First-principles data

## cubic CdPd (space group Pm-3m, #221)
MS2 results
calculated band gap: 0.0 eV

## tetragonal Al4CuRu (space group P4/mmm, #123), (001) biaxial strain, ε_∥ = +2.25%, ε_⊥ = 0
MS2 results
density of states within about 0.2 eV of the Fermi level: 0.455 states/eV per atom

## Mo4IrCoSi2 (space group P-4m2)
DFT-PBEsol results
volume: 14 Å³ per atom

## Y3Cu2Pd2Ga4 (space group Cm), +3% biaxial strain in the (001) plane
DFT-PBEsol results
density of states within about 0.4 eV of the Fermi level: 0.603 states/eV per atom
energy relative to the unstrained cell: 11.08 meV/atom
mean in-plane stress, positive in tension: 3.218 GPa

## rhombohedral ordered Ga0.6Al0.4P0.8As0.2 (space group R3m, #160), biaxial ε_∥ = +0.5%, (0001) plane
DFT-HSE06 results
volume: 21 Å³ per atom

## hexagonal CaBaSbH (space group P63mc, #186)
DFT-HSE06 results
energy of formation: -0.9 eV per atom

## B20-type manganese monogermanide
DFT-r2SCAN results
remark: doubtful
energy of formation: -0.1 eV per atom

## trigonal CrMgRbI6 (space group P312, #149)
DFT-r2SCAN results
remark: doubtful
hole mass (harmonic mean over directions): 0.894 m_e

## tetragonal Ga5NiLu (space group P4/mmm, #123)
DFT-r2SCAN results
lowest optical phonon at the zone centre (negative if imaginary): 89.39 cm⁻¹

## trigonal PtSnZrSe6 (space group P3m1, #156)
rev-vdW-DF2 results
calculated band gap: 0.0 eV

## tetragonal Co6MoTa (space group I4mm, #107)
EAM (force field) results
elastic constant C44: 105.2 GPa
Poisson's ratio (Hill average): 0.367
longitudinal speed of sound in a polycrystal: 4.927 km/s
transverse speed of sound in a polycrystal: 2.258 km/s
elastic Debye temperature: 327.9 K

## orthorhombic PtNiSi4 (space group P21212, #18)
optB88-vdW results
energy of formation: -0.3 eV per atom